Computed values

1. aqueous cleavage of the Si-N bond of Si(OH)3-NHSiH3 (a cluster model of silicon nitride) by H2O2 (keeping its O-O bond), associative pathway, 3 additional explicit waters, etchant concentration 1 mol/L: ωB97M-V/SMD//B3LYP-D4 (remark: this method missed its lab check) ΔE_el(separated reactants → product complex) -53.2 kJ/mol
2. the aqueous cleavage of the Si-H bond of Si(GeH3)F2-H (a cluster model of SiGe) by HF2⁻, 3 further explicit waters, etchant at 1 mol/L, associative path: ωB97M-V/SMD//B3LYP-D4 (remark: this method missed its lab check) ΔE_el(separated reactants → product complex) -152.7 kJ/mol